{"compound": "an isolated pair of neutral K and Bi atoms", "system": "lowest electronic state found, head-on collision, by centre-of-mass energy", "method": "scalar-relativistic ωB97M-V", "remark": "not checked against measurements; lacks spin-orbit coupling, which matters here", "internuclear separation at closest approach for E = 1 eV [angstrom]": 2.405, "internuclear separation at closest approach for E = 3 eV [angstrom]": 2.160, "internuclear separation at closest approach for E = 10 eV [angstrom]": 1.821, "internuclear separation at closest approach for E = 30 eV [angstrom]": 1.515, "internuclear separation at closest approach for E = 100 eV [angstrom]": 1.185}
{"compound": "gallium antimonide", "space_group": "F-43m, No. 216", "system": "Sb_Ga at the (110) APB, defect charge of 0", "method": "r2SCAN (VASP)", "Bader charge on Sb at the site closest to the fault plane [e]": 0.0, "d_min(Sb–Ga) at the site closest to the fault plane [angstrom]": 2.694, "Sb off-site displacement (site nearest the fault plane) [angstrom]": 0.38, "net atomic charge of Sb from Bader analysis, far from the fault [e]": 0.2, "closest Sb–Sb contact distance (site distant from the fault plane) [angstrom]": 2.931, "off-center displacement of Sb far from the fault [angstrom]": 0.06}
{"compound": "gaseous VO(OiPr)2⁻", "system": "triplet, anion of: diisopropoxooxovanadium", "method": "ωB97M-V//ωB97X-D3(BJ)", "remark": "the singlet is spin-contaminated, so the true gap may differ much", "E(singlet) − E(triplet) [eV]": 0.16}
{"compound": "an adlayer of atomic Ti on Si/Ti-terminated C54-TiSi2(131) (axes a < b < c)", "system": "1.11 nm² cell", "method": "optB88-vdW//rev-vdW-DF2", "remark": "not checked against measurements; the surface itself rearranges; lies above a mixture of thinner and denser layers in rev-vdW-DF2; the program warned about an electronic state", "mean formation energy per adsorbate at 5.4 per nm², against Ti(s) [eV]": 0.25, "mean formation energy per adsorbate at 7.2 per nm², against Ti(s) [eV]": 0.23}
{"compound": "monoclinic HfO2", "space_group": "P21/c", "system": "interstitial Cu, charge +2, spin 1/2, about Ci symmetry, nucleus: Cu with 4 O at 1.90 to 1.91 Å and 2 Hf at 2.55 Å, part of the defect and with the most spin", "method": "DD-PBE0 on HSE06 geometries", "Voronoi spin population of the atom [electrons]": 0.624}
{"compound": "the gas-phase reaction BH3(NMe3) → BH3 + NMe3", "method": "a collision-limit estimate on r2SCAN-D4//PBE0-D3(BJ)", "remark": "not checked against measurements", "log10 of an upper bound on the high-pressure rate constant in s⁻¹ at 200 °C": 0.9, "log10 of an upper bound on the high-pressure rate constant in s⁻¹ at 300 °C": 3.9, "log10 of an upper bound on the high-pressure rate constant in s⁻¹ at 400 °C": 6.0}
{"compound": "I–W pair (neutral atoms, isolated)", "system": "b = 0 trajectory on the lowest electronic state found, as a function of relative translational energy", "method": "scalar-relativistic ωB97M-V", "remark": "not checked against measurements", "internuclear separation at closest approach for E = 300 eV [angstrom]": 1.008, "internuclear separation at closest approach for E = 1000 eV [angstrom]": 0.752, "internuclear separation at closest approach for E = 3000 eV [angstrom]": 0.554}
{"compound": "gaseous HfF4(NCMe)", "system": "name: (acetonitrile)tetrafluorohafnium", "method": "binary-encounter-Bethe (BEB) theory on Hartree-Fock orbitals with an ωB97M-V threshold", "remark": "not checked against measurements; its ionization threshold is unsure; Hartree-Fock's electronic state may differ from DFT's", "maximum total ionisation cross section by electron impact [Å²]": 12.3, "E(σ_max) for electron-impact ionization [eV]": 106}